Computed values

compound, functional, remark, result
InP (110) covered by BaNbO3 (110), r2SCAN+rVV10, this method failed a lab check: work of separation, ideal work of separation (W_sep) 1.31 J/m2
Ir (111) deposited on BeO (10−10), r2SCAN+rVV10 with HSE06 band edges, -, ΦBn 5.96 eV
"HfB2 (0001) covered by Sn (110), coincidence cell 3", r2SCAN+rVV10, -, ideal work of separation (W_sep) 3.11 J/m2; minimum atom–atom distance between film and substrate 2.90 angstrom; junction contact potential -0.329 eV
Ir (111) deposited on Ta2O5 (100), r2SCAN+rVV10, -, equilibrium interfacial distance d0 2.05 angstrom